Calculated properties

1. polar orthorhombic (Pca21) HfO2 with Y on 6.25% of the cation sites and compensating vacancies on 1.56% of the O sites, (111) film at +3% biaxial strain, one quasi-random Hf30Y2O63 cell, uniform polarization reversal with oxygen crossing the cation planes, through Pbcm: r2SCAN+rVV10 (remark: this method missed its lab check; real films switch at far lower fields) intrinsic coercive field from the maximum slope of the switching path, forward 20.5 MV/cm, intrinsic E_c from the steepest slope of the path (backward) 19.1 MV/cm
2. polar o-ZrO2 with 6.25% of the cations replaced by Eu and 1.56% of the O sites left vacant as compensation, zero external stress, one special quasi-random Zr30Eu2O63 cell, domain-wall-free switching with interchange of the spacer and polar layers: r2SCAN+rVV10 (remark: this method missed its lab check; real films switch at far lower fields) intrinsic coercive field from the maximum slope of the switching path, forward 4.8 MV/cm, intrinsic E_c from the steepest slope of the path (backward) 4.9 MV/cm
3. polar orthorhombic (Pca21) HfO2 with Ce on 12.5% of the cation sites, (001) layer under equibiaxial strain of 0%, one Hf28Ce4O64 special quasi-random cell, domain-wall-free polarization reversal through the tetragonal phase: LDA (remark: the same calculation in r2SCAN+rVV10 missed its lab check; real films switch at far lower fields) intrinsic coercive field from the maximum slope of the switching path, forward 12.9 MV/cm, intrinsic E_c from the steepest slope of the path (backward) 12.3 MV/cm
4. polar orthorhombic (Pca21) ZrO2 with La on 12.5% of the cation sites and Mo on 6.25% of the cation sites, stress-free, one quasi-random Zr26La4Mo2O64 cell, uniform polarization reversal with oxygen crossing the cation planes, through Pbcm: LDA (remark: the same calculation in r2SCAN+rVV10 missed its lab check; real films switch at far lower fields) intrinsic coercive field from the maximum slope of the switching path, forward 15.4 MV/cm, intrinsic E_c from the steepest slope of the path (backward) 18.6 MV/cm
5. Pca2₁ HfO2 with 6.25% Sc on cation sites and 3.12% H on anion sites, zero stress, single Hf30Sc2O62H2 SQS, homogeneous polarization switching via the tetragonal phase: LDA (remark: the same calculation in r2SCAN+rVV10 missed its lab check; real films switch at far lower fields) intrinsic coercive field from the maximum slope of the switching path, forward 17.6 MV/cm, intrinsic E_c from the steepest slope of the path (backward) 16.7 MV/cm
6. polar Pca2₁ orthorhombic Hf0.5Zr0.5O2, (011) thin film, in-plane biaxial strain +3%, one Hf16Zr16O64 quasirandom supercell, homogeneous ferroelectric switching along the Pbcm path in which O²⁻ penetrates the cation planes: GGA-PBEsol (remark: the same calculation in r2SCAN+rVV10 missed its lab check; real films switch at far lower fields) intrinsic coercive field from the maximum slope of the switching path, forward 14.2 MV/cm, intrinsic E_c from the steepest slope of the path (backward) 14.6 MV/cm
7. polar orthorhombic (Pca21) Hf0.5Zr0.5O2 with Er on 6.25% of the cation sites and compensating vacancies on 1.56% of the O sites, (111) film at +2% biaxial strain, one quasi-random Hf15Zr15Er2O63 cell, uniform polarization reversal through the tetragonal structure: r²SCAN (remark: the same calculation in r2SCAN+rVV10 missed its lab check; real films switch at far lower fields) intrinsic coercive field from the maximum slope of the switching path, forward 7.0 MV/cm, intrinsic E_c from the steepest slope of the path (backward) 5.9 MV/cm
8. polar o-HfO2 with 6.25% of the cations replaced by In and 1.56% of the O sites left vacant as compensation, +2% biaxially strained (111) film, disorder represented by a single Hf30In2O63 SQS, concerted polarization flip, polar and spacer layers exchanging roles: GGA-PBEsol (remark: the same calculation in r2SCAN+rVV10 missed its lab check; another path to the same state is lower; real films switch at far lower fields) intrinsic coercive field from the maximum slope of the switching path, forward 14.3 MV/cm, intrinsic E_c from the steepest slope of the path (backward) 14.6 MV/cm
9. polar o-Hf0.5Zr0.5O2 co-doped on the cation sublattice with Sr (6.25%) and Ta (12.5%), zero external stress, one special quasi-random Hf13Zr13Ta4Sr2O64 cell, domain-wall-free switching with interchange of the spacer and polar layers: GGA-PBEsol (remark: the same calculation in r2SCAN+rVV10 missed its lab check; another path to the same state is lower; real films switch at far lower fields) intrinsic coercive field from the maximum slope of the switching path, forward 9.6 MV/cm, intrinsic E_c from the steepest slope of the path (backward) 9.1 MV/cm
10. polar o-Hf0.5Zr0.5O2 with 3.12% of the cations replaced by Sr and 1.56% of the O sites left vacant as compensation, -2% biaxially strained (001) film, disorder represented by a single Zr16Hf15SrO63 SQS, concerted polarization flip, polar and spacer layers exchanging roles: r2SCAN+rVV10 (remark: this method missed its lab check; real films switch at far lower fields) intrinsic coercive field from the maximum slope of the switching path, forward 12.1 MV/cm, intrinsic E_c from the steepest slope of the path (backward) 10.5 MV/cm
11. polar o-ZrO2 with 6.25% of the cations replaced by Ho and 1.56% of the O sites left vacant as compensation, zero external stress, one special quasi-random Zr30Ho2O63 cell, domain-wall-free switching with interchange of the spacer and polar layers: r²SCAN (remark: the same calculation in r2SCAN+rVV10 missed its lab check; real films switch at far lower fields) intrinsic coercive field from the maximum slope of the switching path, forward 7.5 MV/cm, intrinsic E_c from the steepest slope of the path (backward) 5.8 MV/cm
12. wurtzite Zn0.67Mg0.33O with Hf on 4.17% of the cation sites and compensating vacancies on 4.17% of the cation sites, stress-free, one quasi-random Zn28Mg16Hf2O48 cell, uniform polarization reversal through the layered hexagonal structure: LDA (remark: the same calculation in r2SCAN+rVV10 missed its lab check; real films switch at far lower fields) intrinsic coercive field from the maximum slope of the switching path, forward 5.5 MV/cm, intrinsic E_c from the steepest slope of the path (backward) 6.0 MV/cm
13. polar o-Hf0.25Zr0.75O2 with 3.12% of the cations replaced by Ca and 1.56% of the O sites left vacant as compensation, zero external stress, one special quasi-random Zr24Hf7CaO63 cell, domain-wall-free switching with interchange of the spacer and polar layers: LDA (remark: the same calculation in r2SCAN+rVV10 missed its lab check; real films switch at far lower fields) intrinsic coercive field from the maximum slope of the switching path, forward 8.6 MV/cm, intrinsic E_c from the steepest slope of the path (backward) 8.5 MV/cm
14. wurtzite Al0.67Sc0.33N alloyed with Zn and Hf at 4.17% and 4.17% of the cation sites, respectively, σ = 0, Al28Sc16Hf2Zn2N48 SQS (one configuration), homogeneous P reversal, wurtzite → h-BN-like → inverted wurtzite: LDA (remark: the same calculation in r2SCAN+rVV10 missed its lab check; real films switch at far lower fields) intrinsic coercive field from the maximum slope of the switching path, forward 5.4 MV/cm, intrinsic E_c from the steepest slope of the path (backward) 4.4 MV/cm
15. polar orthorhombic (Pca21) ZrO2 with Ti on 12.5% of the cation sites, (001) thin film, in-plane biaxial strain -2%, one Zr28Ti4O64 quasirandom supercell, homogeneous ferroelectric switching along the Pbcm path in which O²⁻ penetrates the cation planes: r2SCAN+rVV10 (remark: this method missed its lab check; real films switch at far lower fields) intrinsic coercive field from the maximum slope of the switching path, forward 10.7 MV/cm, intrinsic E_c from the steepest slope of the path (backward) 10.5 MV/cm
16. lanthanum- and yttrium-doped Pca2_1 HfO2 with the two dopants on 3.12% and 3.12% of the cation sites respectively and 1.56% of the O sites vacant for charge compensation, zero stress, single Hf30LaYO63 SQS, homogeneous polarization switching via the tetragonal phase: GGA-PBEsol (remark: the same calculation in r2SCAN+rVV10 missed its lab check; the tetragonal structure is distorted; real films switch at far lower fields) intrinsic coercive field from the maximum slope of the switching path, forward 16.3 MV/cm, intrinsic E_c from the steepest slope of the path (backward) 12.6 MV/cm
17. polar o-HfO2 with 6.25% of the cations replaced by Sc and 1.56% of the O sites left vacant as compensation, (111) thin film, in-plane biaxial strain -2%, one Hf30Sc2O63 quasirandom supercell, homogeneous ferroelectric switching along the Pbcm path in which O²⁻ penetrates the cation planes: r2SCAN+rVV10 (remark: this method missed its lab check; real films switch at far lower fields) intrinsic coercive field from the maximum slope of the switching path, forward 19.3 MV/cm, intrinsic E_c from the steepest slope of the path (backward) 19.0 MV/cm
18. polar o-ZrO2 co-doped on the cation sublattice with Y (9.38%) and V (9.38%), unstressed, one Zr26Y3V3O64 SQS, uniform polarization inversion, SA-type oxygen displacement across the cation planes, Pbcm structure on the path: GGA-PBEsol (remark: the same calculation in r2SCAN+rVV10 missed its lab check; the polar phase is strongly distorted; real films switch at far lower fields) intrinsic coercive field from the maximum slope of the switching path, forward 12.0 MV/cm, intrinsic E_c from the steepest slope of the path (backward) 8.1 MV/cm
19. wurtzite AlN alloyed with Be and Sn at 12.5% and 12.5% of the cation sites, respectively, σ = 0, Al36Be6Sn6N48 SQS (one configuration), homogeneous P reversal, wurtzite → h-BN-like → inverted wurtzite: r²SCAN (remark: the same calculation in r2SCAN+rVV10 missed its lab check; real films switch at far lower fields) intrinsic coercive field from the maximum slope of the switching path, forward 28.5 MV/cm, intrinsic E_c from the steepest slope of the path (backward) 28.6 MV/cm
20. polar o-ZrO2 co-doped on the cation sublattice with Ca (6.25%) and Mo (6.25%), zero stress, single Zr28Ca2Mo2O64 SQS, homogeneous polarization switching via the tetragonal phase: r2SCAN+rVV10 (remark: this method missed its lab check; probably an upper bound; real films switch at far lower fields) intrinsic coercive field from the maximum slope of the switching path, forward 8.7 MV/cm, intrinsic E_c from the steepest slope of the path (backward) 9.7 MV/cm
21. yttrium- and gadolinium-doped Pca2_1 ZrO2 with the two dopants on 3.12% and 3.12% of the cation sites respectively and 1.56% of the O sites vacant for charge compensation, zero external stress, one special quasi-random Zr30YGdO63 cell, domain-wall-free switching with interchange of the spacer and polar layers: r²SCAN (remark: the same calculation in r2SCAN+rVV10 missed its lab check; real films switch at far lower fields) intrinsic coercive field from the maximum slope of the switching path, forward 7.6 MV/cm, intrinsic E_c from the steepest slope of the path (backward) 5.3 MV/cm
22. polar o-Hf0.5Zr0.5O2 co-doped on the cation sublattice with Zn (3.12%) and W (3.12%), unstressed, one Hf15Zr15ZnWO64 SQS, uniform polarization inversion, SA-type oxygen displacement across the cation planes, Pbcm structure on the path: LDA (remark: the same calculation in r2SCAN+rVV10 missed its lab check; real films switch at far lower fields) intrinsic coercive field from the maximum slope of the switching path, forward 16.1 MV/cm, intrinsic E_c from the steepest slope of the path (backward) 16.0 MV/cm
23. Sc-doped polar orthorhombic (Pca2_1) ZrO2 with Sc on 6.25% of cation sites, compensating vacancies on 1.56% and uncompensated vacancies on 3.12% of the O sites, unstressed, one Zr30Sc2O61 SQS, uniform polarization inversion, SA-type oxygen displacement across the cation planes, Pbcm structure on the path: GGA-PBEsol (remark: the same calculation in r2SCAN+rVV10 missed its lab check; real films switch at far lower fields) intrinsic coercive field from the maximum slope of the switching path, forward 13.6 MV/cm, intrinsic E_c from the steepest slope of the path (backward) 13.2 MV/cm
24. polar o-Hf0.75Zr0.25O2 with 12.5% of the cations replaced by La and 3.12% of the O sites left vacant as compensation, zero external stress, one special quasi-random Hf21Zr7La4O62 cell, domain-wall-free switching with interchange of the spacer and polar layers: LDA (remark: the same calculation in r2SCAN+rVV10 missed its lab check; real films switch at far lower fields) intrinsic coercive field from the maximum slope of the switching path, forward 29.0 MV/cm, intrinsic E_c from the steepest slope of the path (backward) 3.5 MV/cm